We ran DFT-LDA on the (110) surface of AlN [F-43m] (6.2 Å film) and found that its computed band-gap energy is 2.4 eV. Experimentally, bulk AlN (zinc blende, F-43m) has a band gap of 5.34 eV (indirect).
We ran DFT (PBEsol) on the (010) surface plane of ZrTiNbN3 [Imm2, orthorhombic] (6.6 Å film) and found that its work function φ is 2.7 eV.